{"formula": "Ga3Sn5 intermetallic", "sg": "Cmmm, no. 65", "xc": "r²SCAN", "unscreened Drude plasma energy [eV]": 10.07, "minimum unscreened plasma energy over polarizations [eV]": 9.77, "lowest plasmon frequency [eV]": 13.39, "localized surface plasmon resonance quality factor −ε1/ε2 at 633 nm": 1.2, "solar-weighted absorptance of an optically thick sample [%]": 12, "daylight transmittance of a 10 nm film [%]": 9}
{"formula": "lithium platinum sulfide Li2PtS2", "sg": "Immm, no. 71", "xc": "r²SCAN", "average electron effective mass [mₑ]": 0.50}